Relaxed structures from a DFT study of an adlayer of AlF on Al-terminated Ni2Al3(10-11)

They can include metastable forms and reference structures, such as a clean host or a free molecule. Learned potentials proposed many of the starting structures, and made any amorphous part.

A slab (Al65F5Ni30), relaxed in rev-vdW-DF2 with the first 50 atoms held:
100
Lattice="11.7163 0 0 -5.5533 10.3166 0 0 0 25" pbc="T T F"
Al 5.361 1.13 6
Al 1.908 3.193 6
Al -1.546 5.256 6
Al 6.716 7.32 6
Al 3.262 9.383 6
Al 2.685 0.572 6.107
Al 8.154 1.882 6.054
Al -0.769 2.635 6.107
Al 4.7 3.946 6.054
Al 7.493 4.698 6.107
Al 1.246 6.009 6.054
Al 4.039 6.762 6.107
Al -2.208 8.072 6.054
Al 0.585 8.825 6.107
Al 6.055 10.136 6.054
Ni 9.837 0.777 7.418
Ni 6.383 2.841 7.418
Ni 2.929 4.904 7.418
Ni -0.524 6.967 7.418
Ni -3.978 9.031 7.418
Ni 7.162 0.221 7.528
Ni 3.708 2.284 7.528
Ni 0.254 4.348 7.528
Ni -3.2 6.411 7.528
Ni 5.063 8.474 7.528
Al 2.598 0.427 8.839
Al -0.856 2.49 8.839
Al 7.407 4.553 8.839
Al 3.953 6.617 8.839
Al 0.499 8.68 8.839
Al 5.391 1.179 8.892
Al 8.184 1.932 8.946
Al 1.937 3.243 8.892
Al 4.73 3.995 8.946
Al -1.517 5.306 8.892
Al 1.276 6.059 8.946
Al 6.746 7.369 8.892
Al -2.178 8.122 8.946
Al 3.292 9.433 8.892
Al 6.085 10.185 8.946
Ni 7.074 0.074 10.257
Ni 3.62 2.138 10.257
Ni 0.166 4.201 10.257
Ni -3.287 6.264 10.257
Ni 4.975 8.328 10.257
Ni 0.945 1.582 10.366
Ni 9.207 3.645 10.366
Ni 5.753 5.708 10.366
Ni 2.299 7.771 10.366
Ni -1.155 9.835 10.366
Al 1.189 5.913 11.609
Al 2.626 0.486 11.735
Al 8.101 1.788 11.672
Al -0.863 2.479 11.711
Al 4.645 3.849 11.669
Al 7.445 4.606 11.736
Al 3.977 6.657 11.709
Al -2.266 7.978 11.669
Al 0.523 8.72 11.709
Al 5.996 10.044 11.672
Al 5.414 1.223 11.791
Al 1.959 3.28 11.768
Al -1.494 5.343 11.768
Al 6.773 7.411 11.791
Al 3.319 9.478 11.764
Ni 0.84 1.438 13.146
Ni 9.13 3.485 13.146
Ni 5.656 5.561 13.139
Ni 2.163 7.544 13.094
Ni -1.238 9.679 13.139
Ni 6.426 2.947 13.179
Ni 2.986 4.978 13.197
Ni -0.486 7.052 13.198
Ni -3.905 9.119 13.179
Ni 9.874 0.839 13.358
Al 1.057 5.692 14.383
Al 3.181 9.247 14.432
Al 8.008 1.816 14.514
Al -0.697 2.755 14.524
Al 1.974 3.158 14.477
Al -1.609 5.298 14.477
Al 4.006 6.73 14.491
Al 0.574 8.782 14.491
Al 6.065 9.975 14.513
Al 2.653 0.495 14.579
Al 5.394 1.118 14.562
Al 4.651 3.838 14.562
Al 7.441 4.633 14.58
Al 6.69 7.343 14.562
Al -2.28 7.978 14.561
Al 9.803 0.718 16.174
Al 3.706 2.112 16.346
F -0.972 2.295 16.331
Al -3.351 6.329 16.346
Al 7.192 0.127 16.426
Al 4.965 8.455 16.426
F 3.549 2.296 17.991
F -3.116 6.28 17.991
F 4.929 7.827 17.969
F 1.103 10.117 17.969

A slab (Al65F5Ni30), relaxed in rev-vdW-DF2 with the first 50 atoms held:
100
Lattice="11.7163 0 0 -5.5533 10.3166 0 0 0 25" pbc="T T F"
Al 5.361 1.13 6
Al 1.908 3.193 6
Al -1.546 5.256 6
Al 6.716 7.32 6
Al 3.262 9.383 6
Al 2.685 0.572 6.107
Al 8.154 1.882 6.054
Al -0.769 2.635 6.107
Al 4.7 3.946 6.054
Al 7.493 4.698 6.107
Al 1.246 6.009 6.054
Al 4.039 6.762 6.107
Al -2.208 8.072 6.054
Al 0.585 8.825 6.107
Al 6.055 10.136 6.054
Ni 9.837 0.777 7.418
Ni 6.383 2.841 7.418
Ni 2.929 4.904 7.418
Ni -0.524 6.967 7.418
Ni -3.978 9.031 7.418
Ni 7.162 0.221 7.528
Ni 3.708 2.284 7.528
Ni 0.254 4.348 7.528
Ni -3.2 6.411 7.528
Ni 5.063 8.474 7.528
Al 2.598 0.427 8.839
Al -0.856 2.49 8.839
Al 7.407 4.553 8.839
Al 3.953 6.617 8.839
Al 0.499 8.68 8.839
Al 5.391 1.179 8.892
Al 8.184 1.932 8.946
Al 1.937 3.243 8.892
Al 4.73 3.995 8.946
Al -1.517 5.306 8.892
Al 1.276 6.059 8.946
Al 6.746 7.369 8.892
Al -2.178 8.122 8.946
Al 3.292 9.433 8.892
Al 6.085 10.185 8.946
Ni 7.074 0.074 10.257
Ni 3.62 2.138 10.257
Ni 0.166 4.201 10.257
Ni -3.287 6.264 10.257
Ni 4.975 8.328 10.257
Ni 0.945 1.582 10.366
Ni 9.207 3.645 10.366
Ni 5.753 5.708 10.366
Ni 2.299 7.771 10.366
Ni -1.155 9.835 10.366
Al 5.974 10.055 11.61
Al 2.619 0.477 11.705
Al 8.099 1.774 11.675
Al -0.844 2.504 11.69
Al 4.665 3.847 11.651
Al 7.436 4.596 11.717
Al 1.18 5.906 11.695
Al 3.964 6.612 11.692
Al -2.276 7.982 11.684
Al 0.499 8.669 11.716
Al 5.415 1.226 11.802
Al 1.968 3.283 11.767
Al -1.494 5.369 11.794
Al 6.756 7.414 11.756
Al 3.31 9.454 11.8
Ni 0.837 1.406 13.09
Ni 9.133 3.482 13.114
Ni 2.229 7.572 13.135
Ni -3.985 9.143 13.125
Ni -1.256 9.714 13.11
Ni 9.866 0.854 13.232
Ni 6.481 2.936 13.205
Ni 5.671 5.533 13.155
Ni 2.994 4.952 13.284
Ni -0.486 7.048 13.421
Al 4.101 6.786 14.442
Al 0.674 8.899 14.438
Al 5.933 9.929 14.411
Al 2.604 0.522 14.519
Al -0.722 2.615 14.461
Al 1.885 3.131 14.478
Al 4.634 3.72 14.46
Al 7.497 4.683 14.53
Al -1.512 5.131 14.527
Al 6.719 7.327 14.47
Al -2.418 8.116 14.532
Al 5.44 1.15 14.594
Al 8.147 1.863 14.608
Al 1.239 5.809 14.588
Al 3.337 9.317 14.552
Al -0.633 7.107 16.173
Al 7.415 0.182 16.355
Al -3.168 6.3 16.39
F 1.012 6.258 16.397
Al 3.594 1.931 16.479
Al -0.759 9.72 16.68
F 3.611 3.214 17.561
F 3.795 0.504 17.722
F 0.777 10.061 17.756
F 7.941 6.34 17.952

A slab (Al65F5Ni30), relaxed in rev-vdW-DF2 with the first 50 atoms held:
100
Lattice="11.7163 0 0 -5.5533 10.3166 0 0 0 25" pbc="T T F"
Al 5.361 1.13 6
Al 1.908 3.193 6
Al -1.546 5.256 6
Al 6.716 7.32 6
Al 3.262 9.383 6
Al 2.685 0.572 6.107
Al 8.154 1.882 6.054
Al -0.769 2.635 6.107
Al 4.7 3.946 6.054
Al 7.493 4.698 6.107
Al 1.246 6.009 6.054
Al 4.039 6.762 6.107
Al -2.208 8.072 6.054
Al 0.585 8.825 6.107
Al 6.055 10.136 6.054
Ni 9.837 0.777 7.418
Ni 6.383 2.841 7.418
Ni 2.929 4.904 7.418
Ni -0.524 6.967 7.418
Ni -3.978 9.031 7.418
Ni 7.162 0.221 7.528
Ni 3.708 2.284 7.528
Ni 0.254 4.348 7.528
Ni -3.2 6.411 7.528
Ni 5.063 8.474 7.528
Al 2.598 0.427 8.839
Al -0.856 2.49 8.839
Al 7.407 4.553 8.839
Al 3.953 6.617 8.839
Al 0.499 8.68 8.839
Al 5.391 1.179 8.892
Al 8.184 1.932 8.946
Al 1.937 3.243 8.892
Al 4.73 3.995 8.946
Al -1.517 5.306 8.892
Al 1.276 6.059 8.946
Al 6.746 7.369 8.892
Al -2.178 8.122 8.946
Al 3.292 9.433 8.892
Al 6.085 10.185 8.946
Ni 7.074 0.074 10.257
Ni 3.62 2.138 10.257
Ni 0.166 4.201 10.257
Ni -3.287 6.264 10.257
Ni 4.975 8.328 10.257
Ni 0.945 1.582 10.366
Ni 9.207 3.645 10.366
Ni 5.753 5.708 10.366
Ni 2.299 7.771 10.366
Ni -1.155 9.835 10.366
Al 5.977 10.058 11.607
Al 2.626 0.483 11.722
Al 8.102 1.772 11.678
Al -0.84 2.509 11.693
Al 4.662 3.848 11.657
Al 7.438 4.604 11.725
Al 1.18 5.905 11.692
Al 3.961 6.611 11.689
Al -2.276 7.99 11.675
Al 0.501 8.67 11.715
Al 5.421 1.23 11.78
Al 1.965 3.283 11.775
Al -1.496 5.369 11.787
Al 6.753 7.415 11.752
Al 3.313 9.454 11.796
Ni 0.834 1.4 13.115
Ni 9.125 3.477 13.122
Ni 2.223 7.57 13.134
Ni -3.994 9.141 13.117
Ni -1.246 9.71 13.129
Ni 9.874 0.861 13.223
Ni 6.478 2.934 13.191
Ni 5.67 5.541 13.162
Ni 2.995 4.959 13.286
Ni -0.486 7.036 13.408
Al 4.096 6.823 14.439
Al 5.906 9.894 14.403
Al 5.416 1.191 14.534
Al -0.723 2.624 14.466
Al 1.893 3.133 14.492
Al 4.644 3.758 14.481
Al -1.518 5.134 14.514
Al 6.724 7.312 14.467
Al -2.441 8.058 14.495
Al 0.663 8.869 14.45
Al 3.281 9.367 14.534
Al 2.581 0.499 14.551
Al 8.139 1.835 14.618
Al 7.484 4.655 14.56
Al 1.234 5.803 14.588
Al -0.637 7.082 16.185
Al -1.171 9.706 16.343
Al 7.208 0.194 16.36
Al -3.173 6.25 16.411
F 1.009 6.255 16.402
Al 3.628 2.018 16.488
F 3.613 3.275 17.593
F 3.91 0.56 17.669
F 7.922 6.399 17.957
F 1.498 10.259 18.01

A slab (Al65F5Ni30), relaxed in rev-vdW-DF2 with the first 50 atoms held:
100
Lattice="11.7163 0 0 -5.5533 10.3166 0 0 0 25" pbc="T T F"
Al 5.361 1.13 6
Al 1.908 3.193 6
Al -1.546 5.256 6
Al 6.716 7.32 6
Al 3.262 9.383 6
Al 2.685 0.572 6.107
Al 8.154 1.882 6.054
Al -0.769 2.635 6.107
Al 4.7 3.946 6.054
Al 7.493 4.698 6.107
Al 1.246 6.009 6.054
Al 4.039 6.762 6.107
Al -2.208 8.072 6.054
Al 0.585 8.825 6.107
Al 6.055 10.136 6.054
Ni 9.837 0.777 7.418
Ni 6.383 2.841 7.418
Ni 2.929 4.904 7.418
Ni -0.524 6.967 7.418
Ni -3.978 9.031 7.418
Ni 7.162 0.221 7.528
Ni 3.708 2.284 7.528
Ni 0.254 4.348 7.528
Ni -3.2 6.411 7.528
Ni 5.063 8.474 7.528
Al 2.598 0.427 8.839
Al -0.856 2.49 8.839
Al 7.407 4.553 8.839
Al 3.953 6.617 8.839
Al 0.499 8.68 8.839
Al 5.391 1.179 8.892
Al 8.184 1.932 8.946
Al 1.937 3.243 8.892
Al 4.73 3.995 8.946
Al -1.517 5.306 8.892
Al 1.276 6.059 8.946
Al 6.746 7.369 8.892
Al -2.178 8.122 8.946
Al 3.292 9.433 8.892
Al 6.085 10.185 8.946
Ni 7.074 0.074 10.257
Ni 3.62 2.138 10.257
Ni 0.166 4.201 10.257
Ni -3.287 6.264 10.257
Ni 4.975 8.328 10.257
Ni 0.945 1.582 10.366
Ni 9.207 3.645 10.366
Ni 5.753 5.708 10.366
Ni 2.299 7.771 10.366
Ni -1.155 9.835 10.366
Al 2.619 0.431 11.687
Al 8.096 1.784 11.69
Al -0.847 2.503 11.692
Al 1.953 3.293 11.742
Al 4.626 3.843 11.687
Al 7.41 4.567 11.704
Al 1.17 5.928 11.666
Al 3.971 6.669 11.729
Al -2.254 7.967 11.683
Al 0.517 8.703 11.687
Al 5.988 10.03 11.69
Al 5.424 1.228 11.763
Al -1.491 5.344 11.788
Al 6.78 7.415 11.758
Al 3.313 9.481 11.794
Ni 0.88 1.409 13.102
Ni 9.118 3.489 13.122
Ni 2.948 4.988 13.141
Ni 5.619 5.554 13.086
Ni 2.219 7.627 13.143
Ni -0.468 7.096 13.221
Ni -3.915 9.107 13.219
Ni -1.227 9.677 13.15
Ni 9.885 0.88 13.263
Ni 6.449 2.929 13.309
Al 5.364 1.157 14.446
Al -0.681 2.682 14.415
Al 7.489 4.782 14.434
Al 2.729 0.579 14.466
Al 2.019 3.138 14.459
Al -1.499 5.321 14.528
Al 6.663 7.318 14.474
Al 0.642 8.893 14.457
Al 3.272 9.397 14.533
Al 8.11 1.788 14.646
Al 4.634 3.882 14.619
Al 1.195 5.945 14.551
Al -2.25 7.998 14.609
Al 6.033 10.074 14.579
Al 3.952 6.622 14.661
Al 0.432 4.168 16.32
Al 5.07 8.331 16.346
Al -3.435 6.496 16.366
F 8.519 2.481 16.508
Al 9.402 4.018 16.645
Al 3.048 4.876 16.614
F -0.848 3.796 17.695
F 8.505 5.145 17.735
F 5.036 8.438 18.012
F 3.392 4.87 18.255

A slab (Al68F8Ni30), relaxed in rev-vdW-DF2 with the first 50 atoms held:
106
Lattice="11.7163 0 0 -5.5533 10.3166 0 0 0 25" pbc="T T F"
Al 5.361 1.13 6
Al 1.908 3.193 6
Al -1.546 5.256 6
Al 6.716 7.32 6
Al 3.262 9.383 6
Al 2.685 0.572 6.107
Al 8.154 1.882 6.054
Al -0.769 2.635 6.107
Al 4.7 3.946 6.054
Al 7.493 4.698 6.107
Al 1.246 6.009 6.054
Al 4.039 6.762 6.107
Al -2.208 8.072 6.054
Al 0.585 8.825 6.107
Al 6.055 10.136 6.054
Ni 9.837 0.777 7.418
Ni 6.383 2.841 7.418
Ni 2.929 4.904 7.418
Ni -0.524 6.967 7.418
Ni -3.978 9.031 7.418
Ni 7.162 0.221 7.528
Ni 3.708 2.284 7.528
Ni 0.254 4.348 7.528
Ni -3.2 6.411 7.528
Ni 5.063 8.474 7.528
Al 2.598 0.427 8.839
Al -0.856 2.49 8.839
Al 7.407 4.553 8.839
Al 3.953 6.617 8.839
Al 0.499 8.68 8.839
Al 5.391 1.179 8.892
Al 8.184 1.932 8.946
Al 1.937 3.243 8.892
Al 4.73 3.995 8.946
Al -1.517 5.306 8.892
Al 1.276 6.059 8.946
Al 6.746 7.369 8.892
Al -2.178 8.122 8.946
Al 3.292 9.433 8.892
Al 6.085 10.185 8.946
Ni 7.074 0.074 10.257
Ni 3.62 2.138 10.257
Ni 0.166 4.201 10.257
Ni -3.287 6.264 10.257
Ni 4.975 8.328 10.257
Ni 0.945 1.582 10.366
Ni 9.207 3.645 10.366
Ni 5.753 5.708 10.366
Ni 2.299 7.771 10.366
Ni -1.155 9.835 10.366
Al 2.624 0.49 11.715
Al 5.427 1.237 11.744
Al 8.103 1.786 11.675
Al -0.848 2.498 11.724
Al 1.965 3.294 11.735
Al 4.641 3.861 11.662
Al 7.441 4.596 11.73
Al 1.173 5.915 11.67
Al 3.975 6.647 11.715
Al -2.27 7.98 11.674
Al 0.509 8.677 11.712
Al 5.988 10.052 11.659
Al -1.491 5.371 11.764
Al 6.762 7.419 11.772
Al 3.322 9.467 11.784
Ni 9.133 3.494 13.127
Ni 5.68 5.552 13.149
Ni 2.186 7.55 13.123
Ni -3.936 9.147 13.117
Ni -1.215 9.715 13.077
Ni 0.844 1.425 13.154
Ni 6.407 2.935 13.174
Ni 2.98 4.979 13.246
Ni 9.914 0.841 13.377
Ni -0.521 7.056 13.374
Al 1.984 3.132 14.405
Al 2.694 0.532 14.546
Al 5.407 1.121 14.495
Al 8.061 1.822 14.484
Al -0.659 2.766 14.538
Al -1.615 5.231 14.456
Al 1.148 5.702 14.547
Al 4.045 6.748 14.491
Al 6.747 7.31 14.536
Al 0.623 8.854 14.471
Al 3.196 9.286 14.471
Al 6.101 9.953 14.533
Al 4.619 3.852 14.555
Al 7.455 4.623 14.618
Al -2.398 8.16 14.568
Al 9.917 0.707 16.217
Al -0.614 7.043 16.186
F -0.914 2.308 16.354
Al 6.345 3.04 16.44
F 1.009 6.179 16.363
Al -3.191 6.317 16.439
Al 5.002 8.41 16.418
Al 3.665 2.093 16.554
Al -0.895 9.686 16.627
Al 7.386 0.42 16.659
F 2.616 3.003 17.501
F 3.923 0.626 17.724
F 0.708 9.787 17.696
F 6.962 1.939 17.759
F 8.022 6.212 18.031
F 4.905 7.904 18.006

A slab (Al68F8Ni30), relaxed in rev-vdW-DF2 with the first 50 atoms held:
106
Lattice="11.7163 0 0 -5.5533 10.3166 0 0 0 25" pbc="T T F"
Al 5.361 1.13 6
Al 1.908 3.193 6
Al -1.546 5.256 6
Al 6.716 7.32 6
Al 3.262 9.383 6
Al 2.685 0.572 6.107
Al 8.154 1.882 6.054
Al -0.769 2.635 6.107
Al 4.7 3.946 6.054
Al 7.493 4.698 6.107
Al 1.246 6.009 6.054
Al 4.039 6.762 6.107
Al -2.208 8.072 6.054
Al 0.585 8.825 6.107
Al 6.055 10.136 6.054
Ni 9.837 0.777 7.418
Ni 6.383 2.841 7.418
Ni 2.929 4.904 7.418
Ni -0.524 6.967 7.418
Ni -3.978 9.031 7.418
Ni 7.162 0.221 7.528
Ni 3.708 2.284 7.528
Ni 0.254 4.348 7.528
Ni -3.2 6.411 7.528
Ni 5.063 8.474 7.528
Al 2.598 0.427 8.839
Al -0.856 2.49 8.839
Al 7.407 4.553 8.839
Al 3.953 6.617 8.839
Al 0.499 8.68 8.839
Al 5.391 1.179 8.892
Al 8.184 1.932 8.946
Al 1.937 3.243 8.892
Al 4.73 3.995 8.946
Al -1.517 5.306 8.892
Al 1.276 6.059 8.946
Al 6.746 7.369 8.892
Al -2.178 8.122 8.946
Al 3.292 9.433 8.892
Al 6.085 10.185 8.946
Ni 7.074 0.074 10.257
Ni 3.62 2.138 10.257
Ni 0.166 4.201 10.257
Ni -3.287 6.264 10.257
Ni 4.975 8.328 10.257
Ni 0.945 1.582 10.366
Ni 9.207 3.645 10.366
Ni 5.753 5.708 10.366
Ni 2.299 7.771 10.366
Ni -1.155 9.835 10.366
Al 2.629 0.469 11.738
Al 5.43 1.232 11.725
Al 8.103 1.778 11.687
Al -0.833 2.527 11.721
Al 4.631 3.853 11.686
Al 7.42 4.578 11.694
Al -1.489 5.373 11.742
Al 1.195 5.915 11.697
Al 3.968 6.667 11.735
Al -2.272 7.981 11.68
Al 0.528 8.729 11.72
Al 5.998 10.021 11.697
Al 1.973 3.291 11.763
Al 6.766 7.401 11.799
Al 3.324 9.466 11.783
Ni 0.863 1.415 13.103
Ni 9.115 3.514 13.117
Ni 5.643 5.535 13.097
Ni -0.46 7.066 13.127
Ni -1.239 9.684 13.136
Ni 9.879 0.856 13.156
Ni 6.437 2.921 13.181
Ni 2.989 5.019 13.249
Ni 2.204 7.649 13.159
Ni -3.92 9.11 13.244
Al 5.378 1.149 14.402
Al 1.781 3.319 14.436
Al -1.346 5.176 14.426
Al 7.431 4.691 14.5
Al 6.72 7.322 14.535
Al 3.237 9.424 14.519
Al 2.683 0.526 14.592
Al 8.086 1.768 14.606
Al -0.786 2.508 14.559
Al 4.632 3.838 14.617
Al 1.242 5.991 14.65
Al 4.06 6.777 14.573
Al -2.247 7.961 14.572
Al 0.552 8.837 14.591
Al 6.019 10.092 14.648
Al 9.125 3.49 16.37
Al -0.431 7.079 16.38
Al -3.052 6.163 16.474
Al 2.371 2.105 16.626
Al 4.706 9.004 16.73
Al -0.64 1.546 17.019
Al 5.045 3.647 17.14
Al 5.741 6.775 17.063
F -1.645 6.564 17.697
F 0.979 1.802 17.829
F 3.518 2.839 17.842
F 7.419 6.486 17.799
F 10.34 0.199 17.94
F 10.112 2.841 17.876
F 5.046 5.309 17.931
F 6.263 2.853 17.977

A slab (Al68F8Ni30), relaxed in rev-vdW-DF2 with the first 50 atoms held:
106
Lattice="11.7163 0 0 -5.5533 10.3166 0 0 0 25" pbc="T T F"
Al 5.361 1.13 6
Al 1.908 3.193 6
Al -1.546 5.256 6
Al 6.716 7.32 6
Al 3.262 9.383 6
Al 2.685 0.572 6.107
Al 8.154 1.882 6.054
Al -0.769 2.635 6.107
Al 4.7 3.946 6.054
Al 7.493 4.698 6.107
Al 1.246 6.009 6.054
Al 4.039 6.762 6.107
Al -2.208 8.072 6.054
Al 0.585 8.825 6.107
Al 6.055 10.136 6.054
Ni 9.837 0.777 7.418
Ni 6.383 2.841 7.418
Ni 2.929 4.904 7.418
Ni -0.524 6.967 7.418
Ni -3.978 9.031 7.418
Ni 7.162 0.221 7.528
Ni 3.708 2.284 7.528
Ni 0.254 4.348 7.528
Ni -3.2 6.411 7.528
Ni 5.063 8.474 7.528
Al 2.598 0.427 8.839
Al -0.856 2.49 8.839
Al 7.407 4.553 8.839
Al 3.953 6.617 8.839
Al 0.499 8.68 8.839
Al 5.391 1.179 8.892
Al 8.184 1.932 8.946
Al 1.937 3.243 8.892
Al 4.73 3.995 8.946
Al -1.517 5.306 8.892
Al 1.276 6.059 8.946
Al 6.746 7.369 8.892
Al -2.178 8.122 8.946
Al 3.292 9.433 8.892
Al 6.085 10.185 8.946
Ni 7.074 0.074 10.257
Ni 3.62 2.138 10.257
Ni 0.166 4.201 10.257
Ni -3.287 6.264 10.257
Ni 4.975 8.328 10.257
Ni 0.945 1.582 10.366
Ni 9.207 3.645 10.366
Ni 5.753 5.708 10.366
Ni 2.299 7.771 10.366
Ni -1.155 9.835 10.366
Al -2.252 7.985 11.639
Al 2.622 0.494 11.72
Al 8.101 1.787 11.678
Al -0.852 2.489 11.721
Al 4.641 3.851 11.687
Al 7.438 4.587 11.713
Al -1.488 5.367 11.749
Al 1.188 5.903 11.662
Al 3.967 6.636 11.695
Al 0.512 8.685 11.713
Al 5.98 10.045 11.662
Al 5.43 1.241 11.761
Al 1.962 3.288 11.758
Al 6.766 7.41 11.762
Al 3.314 9.471 11.784
Ni 0.836 1.425 13.121
Ni 9.144 3.482 13.14
Ni 5.679 5.57 13.148
Ni 2.193 7.547 13.127
Ni -3.941 9.123 13.086
Ni -1.238 9.721 13.085
Ni 6.417 2.962 13.204
Ni 3.012 4.965 13.234
Ni -0.456 7.019 13.324
Ni 9.869 0.846 13.407
Al 1.993 3.117 14.445
Al -1.573 5.235 14.443
Al -2.335 8.043 14.432
Al 5.366 1.147 14.539
Al 8.011 1.863 14.522
Al -0.651 2.744 14.547
Al 7.501 4.704 14.518
Al 1.192 5.693 14.545
Al 4.063 6.754 14.479
Al 6.731 7.34 14.544
Al 0.586 8.842 14.473
Al 3.245 9.234 14.462
Al 6.103 9.997 14.532
Al 2.622 0.47 14.62
Al 4.706 3.92 14.654
Al 9.818 0.727 16.223
Al -0.567 7.019 16.249
Al 7.308 0.142 16.371
F -0.969 2.305 16.368
Al 3.709 2.27 16.364
Al -3.159 6.229 16.448
F 1.068 6.162 16.359
Al -3.692 9.073 16.607
Al 5.178 8.556 16.664
Al -0.942 9.733 16.66
F 4.302 7.503 17.634
F 0.55 10.151 17.735
F 6.676 8.893 17.792
F -2.327 9.471 17.843
F 3.567 2.07 18.024
F 8.077 5.996 18.04

A slab (Al68F8Ni30), relaxed in rev-vdW-DF2 with the first 50 atoms held:
106
Lattice="11.7163 0 0 -5.5533 10.3166 0 0 0 25" pbc="T T F"
Al 5.361 1.13 6
Al 1.908 3.193 6
Al -1.546 5.256 6
Al 6.716 7.32 6
Al 3.262 9.383 6
Al 2.685 0.572 6.107
Al 8.154 1.882 6.054
Al -0.769 2.635 6.107
Al 4.7 3.946 6.054
Al 7.493 4.698 6.107
Al 1.246 6.009 6.054
Al 4.039 6.762 6.107
Al -2.208 8.072 6.054
Al 0.585 8.825 6.107
Al 6.055 10.136 6.054
Ni 9.837 0.777 7.418
Ni 6.383 2.841 7.418
Ni 2.929 4.904 7.418
Ni -0.524 6.967 7.418
Ni -3.978 9.031 7.418
Ni 7.162 0.221 7.528
Ni 3.708 2.284 7.528
Ni 0.254 4.348 7.528
Ni -3.2 6.411 7.528
Ni 5.063 8.474 7.528
Al 2.598 0.427 8.839
Al -0.856 2.49 8.839
Al 7.407 4.553 8.839
Al 3.953 6.617 8.839
Al 0.499 8.68 8.839
Al 5.391 1.179 8.892
Al 8.184 1.932 8.946
Al 1.937 3.243 8.892
Al 4.73 3.995 8.946
Al -1.517 5.306 8.892
Al 1.276 6.059 8.946
Al 6.746 7.369 8.892
Al -2.178 8.122 8.946
Al 3.292 9.433 8.892
Al 6.085 10.185 8.946
Ni 7.074 0.074 10.257
Ni 3.62 2.138 10.257
Ni 0.166 4.201 10.257
Ni -3.287 6.264 10.257
Ni 4.975 8.328 10.257
Ni 0.945 1.582 10.366
Ni 9.207 3.645 10.366
Ni 5.753 5.708 10.366
Ni 2.299 7.771 10.366
Ni -1.155 9.835 10.366
Al -2.255 7.97 11.646
Al 2.638 0.468 11.71
Al 5.435 1.237 11.747
Al 8.108 1.786 11.715
Al -0.832 2.511 11.716
Al 1.945 3.304 11.735
Al 4.63 3.836 11.709
Al 7.413 4.567 11.715
Al 1.178 5.926 11.668
Al 3.956 6.654 11.714
Al 6.787 7.419 11.714
Al 0.529 8.733 11.714
Al 5.981 10.043 11.678
Al -1.497 5.34 11.774
Al 3.318 9.486 11.812
Ni 0.907 1.383 13.102
Ni 5.615 5.557 13.098
Ni 2.201 7.67 13.122
Ni -1.242 9.681 13.071
Ni 9.132 3.497 13.165
Ni 2.964 4.976 13.191
Ni -0.48 7.052 13.168
Ni -3.93 9.113 13.168
Ni 9.886 0.889 13.29
Ni 6.459 2.932 13.326
Al 6.606 7.348 14.35
Al 5.365 1.127 14.429
Al -0.639 2.651 14.443
Al 2.058 3.072 14.401
Al 7.489 4.802 14.453
Al -1.461 5.303 14.52
Al 1.204 5.962 14.532
Al -2.266 7.963 14.491
Al 2.728 0.478 14.608
Al 3.966 6.717 14.563
Al 0.464 8.749 14.56
Al 3.253 9.421 14.606
Al 6.011 10.077 14.559
Al 8.13 1.818 14.717
Al 4.674 3.888 14.689
Al 0.481 4.154 16.33
Al -3.536 6.611 16.355
Al 3.017 4.919 16.511
F 8.608 2.604 16.558
Al 1.455 9.877 16.614
Al 9.444 4.152 16.692
Al 6.388 8.637 16.7
Al 3.429 7.733 16.942
Al -2.763 9.362 16.86
F 6.645 0.836 17.633
F -0.808 3.895 17.736
F 8.567 5.347 17.744
F 4.936 8.299 17.792
F 2.17 8.656 17.845
F 3.229 6.212 17.92
F -1.832 9.486 18.248
